Simulation summary

silicon (Si), Au–Na complex (Au_Si–Na_i), net spin 0 μB at charge 0 and 1 μB at charge -1, in a metastable form at charge 0 / DD-r²SCAN (remark: the spin is unsure) / generalised configuration coordinate offset ΔQ between the 0 and -1 charge states: 3.00 amu^½ Å / maximum atomic displacement between charge states 0 and -1: 0.20 Å